{"formula": "TiHfCN", "sg": "P3m1", "xc": "GGA-PBE", "ΔEf [eV/atom]": -1.15}
{"formula": "zinc silicon nitride", "sg": "No. 156", "case": "external pressure of 4.5 GPa", "xc": "HSE06@PBE", "theoretical minimum direct energy gap [eV]": 2.367}